First-principles data

monoclinic MgNaRbO2 in C2/c, no. 15; DFT (PBEsol); volume: 16 Å³/atom
SiGe in Imm2; HSE06 hybrid DFT; theoretical smallest direct gap: 0.885 eV
monoclinic ScSbSeTe2 in C2/m, no. 12; rVV10; hole mass (harmonic mean over directions): 0.322 m_e
SnGe3C2 in P3m1; rSCAN; density of states within about 0.2 eV of the Fermi level: 0.116 states/eV per atom